optB86b-vdW on r2SCAN geometries gives a Sn atom occupying a Hf lattice site (Sn$_{\mathrm{Hf}}$) in HfB$_{2}$ [No. 191] (remark: not checked against measurements; may not be converged with the cell's size) a solution energy (against bulk Sn and bulk Hf) of 7.06 eV.
optB86b-vdW on r2SCAN geometries gives a Rh atom occupying a B lattice site (Rh$_{\mathrm{B}}$) in NbB$_{2}$ [No. 191] (remark: not checked against measurements) a solution energy (against bulk Rh and bulk B) of 1.78 eV.
PBEsol on r2SCAN geometries gives a vanadium atom occupying a Ru lattice site in Ru$_{2}$Al$_{3}$ [No. 139] (remark: not checked against measurements) a solution energy (against bulk V and bulk Ru) of 1.45 eV.
DFT (r2SCAN) predicts that a Nb interstitial defect (Nb$_{\mathrm{i}}$) in TiC [No. 225] (remark: not checked against measurements; it pushes an atom of Ti off its site) has a solution energy (against bulk Nb) of 7.86 eV.